1. GaAlP2 (space group Pmc21), (010) surface, 13.4 Å film: r2SCAN IP 5.76 eV
2. SnSeS (space group Imma, orthorhombic): PET-OMAD-S (machine-learned potential) V/N 24.5 Å³/atom
3. Cs2PtBr6, (110)-oriented film, thickness ≈ 8 Å, indices referred to the ordered cell, F substituted for the outermost Br: PBE IP 5.86 eV
4. TaSe2, Bi substituting for Se in a sheet, 1 in 24: PBE lattice constant a 3.454 Å, out-of-plane distance between the outermost atoms 4.056 Å, mean dopant-site bond length (CN = 3) 3.047 Å, per-atom area change ΔA/A0 -0.911 %
5. Hf2TiCN2 (space group P3m1, trigonal): PBEsol density of states N(E) averaged over approximately EF ± 0.4 eV 0.298 states/eV per atom
6. AlNi (space group P4/mmm, tetragonal): PBEsol (remark: doubtful) density of states N(E) averaged over approximately EF ± 0.4 eV 0.422 states/eV per atom
7. Rb2Li2SeS (space group P2_1/m, monoclinic), neutral vacancy on the Se sublattice, 24-site supercell, all Δμ = 0 relative to the elemental phases: MS2 (remark: doubtful: it includes the strain energy of another functional's geometry) defect formation energy 4.63 eV
8. NiAs-type NiBi (10-10) (space group P6_3/mmc, hexagonal), thickness t = 10.7 Å: PBEsol mean distance to the closest neighbouring atom 2.596 Å, geometric slab thickness excluding atomic radii 9.212 Å, minimum nearest-neighbour distance 2.518 Å
9. Rb2LiRhCl6 (10-10) (space group P-3m1, trigonal), thickness t = 17.9 Å: BLYP (remark: doubtful: it includes the strain energy of another functional's geometry) E_surf 0.03 J m-2
10. WS2 (space group P6_3/mmc, hexagonal), free-standing 2D crystal, 2 monolayers: MS2 effective mass of electrons 0.61 m0
11. Ba4Ge2Se4TeS3 (space group Pm): PBEsol (remark: doubtful) hole effective mass (harmonic mean over directions) 0.384 m0
12. O3-NaCrO2: LDA (remark: not the ground state) largest local spin magnetic moment μ_spin 3.040 μ_B